Simulation summary

## C replacing Si at the NiSi₂(111)/α-quartz SiO₂(0001) coincidence interface (Si-terminated NiSi₂, O-terminated SiO₂), area per solute 0.88 nm², supercell with 7:4 surface cells, rotation angle 19.1°, in-plane strains in SiO₂ of 2.4% and 2.4%
DFT (PBEsol) results
remark: not checked against measurements; an idealized interface, with no sites tried inside the SiO2; the partner has distorted
segregation energy from its most stable form, off the lattice sites beside an empty Si site, in bulk NiSi2 (negative if bound) (most stable site): -2.50 eV

## W on the Si site at the Σ11 (113)[11̄0] symmetric tilt grain boundary in fluorite NiSi₂, substituting for Si on the boundary plane, one solute atom per 0.72 nm²
r2SCAN meta-GGA results
remark: not checked against measurements
segregation energy from its most stable form, off the lattice sites beside an empty Si site, in bulk NiSi2 (negative if bound): -0.75 eV